HSE06 on r2SCAN geometries gives an O atom (neighbours Zn at 1.94 Å (which has 4 O), Zn at 2.05 Å (4 O), In at 2.19 Å (6 O), Zn at 2.22 Å (5 O); 2.35 Å from the defect) at interstitial H (charge 0; as H on metal; nearest metals Zn at 1.8 Å, Zn at 2.1 Å, In at 2.6 Å, Zn at 2.8 Å and In at 3.1 Å) in a-InGaZnO4 (cooling rate 3 K/ps) (remark: a learned potential made the glass; the structure isn't a minimum in HSE06; this form is never the stable one in HSE06) an integrated s spin density within the atom's PAW sphere of 0.003 electrons and a p-orbital spin population in the atom's PAW sphere of 0.093 electrons.

r²SCAN gives an O atom (neighbours Ga at 1.80 Å (which has 4 O), Zn at 1.91 Å (4 O), Zn at 2.00 Å (4 O); 2.57 Å from the defect) at interstitial H (charge 0; as H on metal; nearest metals Zn at 1.7 Å, Zn at 1.7 Å, Ga at 2.5 Å, Zn at 2.9 Å and In at 3.4 Å) in amorphous In-Ga-Zn oxide (In:Ga:Zn = 1:3:6) (remark: a learned potential made the glass; the structure isn't a minimum in HSE06; this form is never the stable one in HSE06) an integrated s spin density within the atom's PAW sphere of 0.002 electrons and a p-orbital spin population in the atom's PAW sphere of 0.077 electrons.

r²SCAN gives a Zn atom (neighbours O at 1.87, 1.89 and 2.02 Å; H at 1.90 Å; nearest metal Zn at 2.74 Å; 1.9 Å from the defect) at interstitial H (charge 0; as H on metal; nearest metals Zn at 1.8 Å, Zn at 1.9 Å, Zn at 2.2 Å, Zn at 2.6 Å and Zn at 2.8 Å) in a-GaZnO (Ga:Zn = 1:1) (remark: a learned potential made the glass; the structure isn't a minimum in HSE06; this form is never the stable one in HSE06) an integrated s spin density within the atom's PAW sphere of -0.009 electrons, a p-orbital spin population in the atom's PAW sphere of 0.007 electrons and a nd↑ − nd↓ in the atom's PAW sphere of 0.043 electrons.

HSE06 on r2SCAN geometries gives a Ga atom (neighbours O at 1.86, 1.89 and 1.91 Å; nearest metal Zn at 2.80 Å; 2.72 Å from the defect) with the most spin in its sphere at an O vacancy holding one H (charge 0; as H on metal; the missing O was bonded to 2 Ga and 1 Zn; nearest metals Zn at 1.9 Å, Ga at 2.0 Å, Ga at 2.5 Å, Ga at 2.7 Å and Ga at 3.2 Å) in a-GaZnO (Ga:Zn = 2:1) (remark: a learned potential made the glass; this form is never the stable one in HSE06) an integrated s spin density within the atom's PAW sphere of 0.168 electrons, a p-orbital spin population in the atom's PAW sphere of 0.111 electrons and a nd↑ − nd↓ in the atom's PAW sphere of 0.010 electrons.

LAK on r2SCAN geometries predicts that a Ga atom (neighbours O at 1.90, 1.94, 1.95, 1.97 and 1.98 Å; nearest metal Ga at 2.76 Å; 4.47 Å from the defect) at an O vacancy (charge +1; the missing O was bonded to 3 Ga; nearest metals Ga at 1.9 Å, Ga at 2.3 Å, Ga at 2.9 Å, Ga at 3.2 Å and Ga at 3.5 Å) in Ga2O3 in the amorphous phase (remark: a learned potential made the glass; this form is never the stable one in HSE06) has an integrated s spin density within the atom's PAW sphere of 0.001 electrons, a p-orbital spin population in the atom's PAW sphere of -0.001 electrons and a nd↑ − nd↓ in the atom's PAW sphere of 0.000 electrons.

r²SCAN gives a Zn atom (neighbours O at 1.88, 1.90, 2.06 and 2.09 Å; H at 2.04 Å; nearest metal Zn at 2.76 Å; 2.04 Å from the defect) at interstitial H (charge 0; as H on metal; nearest metals Zn at 1.7 Å, Zn at 2.0 Å, In at 2.9 Å, In at 3.0 Å and In at 3.2 Å) in amorphous 3:1:1 indium-gallium-zinc oxide (remark: a learned potential made the glass; the structure isn't a minimum in HSE06; this form is never the stable one in HSE06) an integrated s spin density within the atom's PAW sphere of -0.006 electrons, a p-orbital spin population in the atom's PAW sphere of -0.003 electrons and a nd↑ − nd↓ in the atom's PAW sphere of 0.018 electrons.

r²SCAN gives an O atom (neighbours Ga at 1.85 Å (which has 4 O), Ga at 1.86 Å (3 O), In at 2.16 Å (5 O); 2.89 Å from the defect) at an O vacancy (charge +1; the missing O was bonded to 3 Ga; nearest metals Ga at 2.0 Å, Ga at 2.0 Å, Ga at 2.4 Å, In at 3.4 Å and Ga at 3.7 Å) in a-InGaO (In:Ga = 1:1) (remark: a learned potential made the glass; it may ionize in a larger cell; this form is never the stable one in HSE06) an integrated s spin density within the atom's PAW sphere of 0.010 electrons and a p-orbital spin population in the atom's PAW sphere of 0.038 electrons.

r²SCAN gives an O atom (neighbours Ga at 1.85 Å (which has 4 O), Zn at 1.92 Å (4 O), In at 2.08 Å (4 O); 3.16 Å from the defect) at an O vacancy holding one H (charge 0; as H on metal; the missing O was bonded to 1 In and 2 Ga; nearest metals Ga at 1.9 Å, In at 1.9 Å, Ga at 2.1 Å, Ga at 3.1 Å and Ga at 3.6 Å) in amorphous 2:3:1 indium-gallium-zinc oxide (remark: a learned potential made the glass; this form is never the stable one in HSE06) an integrated s spin density within the atom's PAW sphere of 0.006 electrons and a p-orbital spin population in the atom's PAW sphere of 0.044 electrons.

r²SCAN gives an O atom (neighbours Ga at 1.87 Å (which has 4 O), Zn at 1.89 Å (4 O), Zn at 1.96 Å (3 O); 2.84 Å from the defect) at an O vacancy (charge +1; the missing O was bonded to 1 In and 2 Zn; nearest metals Zn at 1.8 Å, In at 1.9 Å, Zn at 1.9 Å, Zn at 2.9 Å and In at 3.0 Å) in amorphous 1:1:4 indium-gallium-zinc oxide (remark: a learned potential made the glass; this form is never the stable one in HSE06) an integrated s spin density within the atom's PAW sphere of 0.003 electrons and a p-orbital spin population in the atom's PAW sphere of 0.062 electrons.

r²SCAN gives a Ga atom (neighbours O at 1.91, 1.92, 1.94, 1.96 and 1.97 Å; nearest metal Ga at 3.15 Å; 4.36 Å from the defect) at an O vacancy (charge +1; the missing O was bonded to 4 Ga; nearest metals Ga at 1.9 Å, Ga at 2.2 Å, Ga at 2.3 Å, Ga at 2.4 Å and Ga at 3.5 Å) in a-InGaO (In:Ga = 1:5) (remark: a learned potential made the glass; it may ionize in a larger cell; this form is never the stable one in HSE06) an integrated s spin density within the atom's PAW sphere of 0.009 electrons, a p-orbital spin population in the atom's PAW sphere of 0.003 electrons and a nd↑ − nd↓ in the atom's PAW sphere of 0.001 electrons.

HSE06 on r2SCAN geometries gives an In atom (neighbours O at 2.08, 2.12, 2.15, 2.20 and 2.23 Å; H at 2.22 Å; nearest metal Zn at 2.93 Å; 2.22 Å from the defect) at interstitial H (charge 0; as H on metal; nearest metals Zn at 1.7 Å, In at 2.2 Å, Zn at 2.3 Å, In at 2.6 Å and Zn at 2.9 Å) in a-InZnO (In:Zn = 1:1) (remark: a learned potential made the glass; the structure isn't a minimum in HSE06; this form is never the stable one in HSE06) an integrated s spin density within the atom's PAW sphere of -0.007 electrons, a p-orbital spin population in the atom's PAW sphere of -0.002 electrons and a nd↑ − nd↓ in the atom's PAW sphere of 0.009 electrons.

LAK on r2SCAN geometries predicts that a Ga atom (neighbours O at 1.83, 1.87, 1.90 and 2.07 Å; nearest metal Zn at 2.88 Å; 1.73 Å from the defect) at an O vacancy (charge +1; the missing O was bonded to 1 In, 1 Ga and 1 Zn; nearest metals Ga at 1.7 Å, Zn at 1.9 Å, In at 2.1 Å, Zn at 3.3 Å and In at 3.4 Å) in amorphous 2:1:2 indium-gallium-zinc oxide (remark: a learned potential made the glass; this form is never the stable one in HSE06) has an integrated s spin density within the atom's PAW sphere of 0.032 electrons, a p-orbital spin population in the atom's PAW sphere of 0.040 electrons and a nd↑ − nd↓ in the atom's PAW sphere of 0.009 electrons.

r²SCAN gives an O atom (neighbours Ga at 1.84 Å (which has 4 O), Ga at 1.88 Å (3 O), Ga at 1.93 Å (5 O); 2.98 Å from the defect) at an O vacancy (charge +1; the missing O was bonded to 3 Ga; nearest metals Ga at 1.7 Å, Ga at 1.8 Å, Ga at 2.3 Å, Ga at 3.4 Å and Ga at 3.4 Å) in amorphous Ga-Zn oxide (Ga:Zn = 5:1) (remark: a learned potential made the glass; this form is never the stable one in HSE06) an integrated s spin density within the atom's PAW sphere of 0.007 electrons and a p-orbital spin population in the atom's PAW sphere of 0.053 electrons.

LAK on r2SCAN geometries predicts that an H atom (neighbours Zn at 1.63 Å (which has 3 O), Zn at 1.70 Å (3 O); nearest O at 2.42 and 2.44 Å) at interstitial H (charge 0; as H on metal; nearest metals Zn at 1.6 Å, Zn at 1.7 Å, Zn at 2.8 Å, In at 2.9 Å and Zn at 3.4 Å) in amorphous In-Zn oxide (In:Zn = 1:3) (remark: a learned potential made the glass; the structure isn't a minimum in HSE06; this form is never the stable one in HSE06) has an integrated s spin density within the atom's PAW sphere of 0.076 electrons.

HSE06 on r2SCAN geometries predicts that an O atom (neighbours Ga at 1.84 Å (which has 3 O), Ga at 1.92 Å (4 O), In at 2.12 Å (6 O); 2.73 Å from the defect) at an O vacancy (charge +1; the missing O was bonded to 3 In and 1 Ga; nearest metals Ga at 1.8 Å, In at 2.3 Å, In at 2.6 Å, In at 2.7 Å and In at 3.7 Å) in amorphous 3:2:1 indium-gallium-zinc oxide (remark: a learned potential made the glass; this form is never the stable one in HSE06) has an integrated s spin density within the atom's PAW sphere of 0.008 electrons and a p-orbital spin population in the atom's PAW sphere of 0.044 electrons.

LAK on r2SCAN geometries predicts that an In atom (neighbours O at 2.08, 2.10, 2.12, 2.17 and 2.18 Å; nearest metal In at 3.09 Å; 4.69 Å from the defect) at an O vacancy (charge +1; the missing O was bonded to 4 Zn; nearest metals Zn at 1.8 Å, Zn at 1.8 Å, Zn at 1.9 Å, Zn at 2.1 Å and Ga at 3.4 Å) in amorphous 5:1:6 indium-gallium-zinc oxide (remark: a learned potential made the glass; it may ionize in a larger cell; this form is never the stable one in HSE06) has an integrated s spin density within the atom's PAW sphere of 0.004 electrons, a p-orbital spin population in the atom's PAW sphere of 0.003 electrons and a nd↑ − nd↓ in the atom's PAW sphere of 0.001 electrons.

LAK on r2SCAN geometries predicts that an In atom (neighbours O at 2.08, 2.11, 2.17, 2.23, 2.39 and 2.54 Å; nearest metal In at 3.22 Å; 6.06 Å from the defect) at an O vacancy (charge +1; the missing O was bonded to 3 In and 2 Zn; nearest metals In at 2.4 Å, Zn at 2.4 Å, In at 2.5 Å, Zn at 2.5 Å and In at 2.6 Å) in amorphous 4:1:1 indium-gallium-zinc oxide (remark: a learned potential made the glass; it may ionize in a larger cell; this form is never the stable one in HSE06) has an integrated s spin density within the atom's PAW sphere of 0.003 electrons, a p-orbital spin population in the atom's PAW sphere of 0.001 electrons and a nd↑ − nd↓ in the atom's PAW sphere of 0.000 electrons.

HSE06 on r2SCAN geometries predicts that an O atom (neighbours Ga at 1.81 Å (which has 3 O), Zn at 1.99 Å (4 O), In at 2.10 Å (6 O); 2.8 Å from the defect) at an O vacancy (charge +1; the missing O was bonded to 2 Ga and 1 Zn; nearest metals Ga at 1.5 Å, Ga at 1.8 Å, Zn at 2.0 Å, In at 3.2 Å and Zn at 3.2 Å) in amorphous 1:1:2 indium-gallium-zinc oxide (remark: a learned potential made the glass; the structure isn't a minimum in HSE06; this form is never the stable one in HSE06) has an integrated s spin density within the atom's PAW sphere of 0.003 electrons and a p-orbital spin population in the atom's PAW sphere of 0.052 electrons.

HSE06 on r2SCAN geometries predicts that an In atom (neighbours O at 2.07, 2.11, 2.21, 2.23 and 2.28 Å; nearest metal Ga at 2.98 Å; 3.61 Å from the defect) at an O vacancy holding one H (charge 0; as H on metal; the missing O was bonded to 1 In and 2 Ga; nearest metals Ga at 1.9 Å, In at 2.6 Å, Ga at 2.7 Å, In at 3.0 Å and In at 3.6 Å) in amorphous 1:2:1 indium-gallium-zinc oxide (remark: a learned potential made the glass; this form is never the stable one in HSE06) has an integrated s spin density within the atom's PAW sphere of 0.001 electrons, a p-orbital spin population in the atom's PAW sphere of 0.000 electrons and a nd↑ − nd↓ in the atom's PAW sphere of 0.001 electrons.

LAK on r2SCAN geometries gives an O atom (neighbours In at 2.10 Å (which has 5 O), In at 2.25 Å (4 O), In at 2.41 Å (6 O), In at 2.42 Å (6 O); 2.83 Å from the defect) at an O vacancy (charge +1; the missing O was bonded to 3 In; nearest metals In at 2.1 Å, In at 2.5 Å, In at 2.6 Å, In at 3.1 Å and In at 3.3 Å) in a-InZnO (In:Zn = 5:1) (remark: a learned potential made the glass; it may ionize in a larger cell; this form is never the stable one in HSE06) an integrated s spin density within the atom's PAW sphere of 0.009 electrons and a p-orbital spin population in the atom's PAW sphere of 0.081 electrons.

HSE06 on r2SCAN geometries predicts that an O atom (neighbours Zn at 1.98 Å (which has 5 O), In at 2.07 Å (6 O), In at 2.08 Å (4 O); 2.6 Å from the defect) at an O vacancy holding one H (charge 0; as H on metal; the missing O was bonded to 3 In and 1 Zn; nearest metals Ga at 1.7 Å, In at 1.8 Å, In at 2.3 Å, Zn at 2.9 Å and In at 3.6 Å) in amorphous 2:1:1 indium-gallium-zinc oxide (remark: a learned potential made the glass; this form is never the stable one in HSE06) has an integrated s spin density within the atom's PAW sphere of 0.006 electrons and a p-orbital spin population in the atom's PAW sphere of 0.061 electrons.

LAK on r2SCAN geometries gives a Zn atom (neighbours O at 2.00, 2.02, 2.03 and 2.07 Å; H at 1.69 Å; nearest metal In at 3.03 Å; 1.69 Å from the defect) at interstitial H (charge 0; as H on metal; nearest metals Zn at 1.7 Å, Zn at 1.8 Å, Zn at 2.9 Å, In at 3.1 Å and Zn at 3.2 Å) in a-InZnO (In:Zn = 1:2) (remark: a learned potential made the glass; this form is never the stable one in HSE06) an integrated s spin density within the atom's PAW sphere of -0.009 electrons, a p-orbital spin population in the atom's PAW sphere of 0.006 electrons and a nd↑ − nd↓ in the atom's PAW sphere of 0.090 electrons.

HSE06 on r2SCAN geometries predicts that a Zn atom (neighbours O at 1.91, 1.91, 1.99 and 2.13 Å; H at 1.87 Å; nearest metal Zn at 2.98 Å; 1.87 Å from the defect) at interstitial H (charge 0; as H on metal; nearest metals Zn at 1.7 Å, Zn at 1.8 Å, Zn at 1.9 Å, Zn at 2.8 Å and Zn at 3.5 Å) in a-GaZnO (Ga:Zn = 1:2) (remark: a learned potential made the glass; the structure isn't a minimum in HSE06; this form is never the stable one in HSE06) has an integrated s spin density within the atom's PAW sphere of -0.005 electrons, a p-orbital spin population in the atom's PAW sphere of -0.006 electrons and a nd↑ − nd↓ in the atom's PAW sphere of 0.040 electrons.

LAK on r2SCAN geometries predicts that a Ga atom (neighbours O at 1.82, 1.83 and 1.91 Å; nearest metal Zn at 2.52 Å; 4.7 Å from the defect) with the most spin in its sphere at an O vacancy holding one H (charge 0; as H on metal; the missing O was bonded to 1 Ga and 3 Zn; nearest metals Ga at 1.7 Å, Zn at 2.2 Å, Zn at 2.3 Å, Zn at 2.7 Å and Zn at 3.3 Å) in a-GaZnO (Ga:Zn = 1:5) (remark: a learned potential made the glass; it may ionize in a larger cell; this form is never the stable one in HSE06) has an integrated s spin density within the atom's PAW sphere of 0.094 electrons, a p-orbital spin population in the atom's PAW sphere of 0.109 electrons and a nd↑ − nd↓ in the atom's PAW sphere of 0.010 electrons.

r²SCAN gives an In atom (neighbours O at 2.09, 2.13, 2.15, 2.20 and 2.28 Å; nearest metal Zn at 3.10 Å; 7.05 Å from the defect) at an O vacancy holding one H (charge 0; as H on metal; the missing O was bonded to 1 In and 3 Ga; nearest metals Ga at 1.8 Å, Ga at 2.0 Å, Ga at 2.4 Å, In at 2.5 Å and Ga at 3.3 Å) in amorphous 1:4:1 indium-gallium-zinc oxide (remark: a learned potential made the glass; this form is never the stable one in HSE06) an integrated s spin density within the atom's PAW sphere of 0.005 electrons, a p-orbital spin population in the atom's PAW sphere of 0.003 electrons and a nd↑ − nd↓ in the atom's PAW sphere of 0.000 electrons.

r²SCAN gives a Ga atom (neighbours O at 1.82, 1.92 and 1.96 Å; nearest metal Zn at 3.07 Å; 1.81 Å from the defect) with the most spin in its sphere at an O vacancy holding one H (charge 0; as H on metal; the missing O was bonded to 1 In, 1 Ga and 1 Zn; nearest metals Zn at 1.8 Å, Ga at 1.8 Å, In at 2.5 Å, Ga at 3.1 Å and Zn at 3.2 Å) in amorphous 1:3:2 indium-gallium-zinc oxide (remark: a learned potential made the glass; this form is never the stable one in HSE06) an integrated s spin density within the atom's PAW sphere of 0.143 electrons, a p-orbital spin population in the atom's PAW sphere of 0.113 electrons and a nd↑ − nd↓ in the atom's PAW sphere of 0.005 electrons.

HSE06 on r2SCAN geometries gives an O atom (neighbours Zn at 2.06 Å (which has 4 O), In at 2.20 Å (5 O), In at 2.24 Å (5 O), In at 2.53 Å (6 O), In at 2.54 Å (6 O); 2.89 Å from the defect) at an O vacancy holding one H (charge 0; as H on metal; the missing O was bonded to 2 In, 1 Ga and 1 Zn; nearest metals In at 1.7 Å, In at 1.8 Å, Ga at 2.5 Å, Zn at 2.6 Å and Zn at 3.2 Å) in amorphous In-Ga-Zn oxide (In:Ga:Zn = 2:1:3) (remark: a learned potential made the glass; this form is never the stable one in HSE06) an integrated s spin density within the atom's PAW sphere of 0.004 electrons and a p-orbital spin population in the atom's PAW sphere of 0.053 electrons.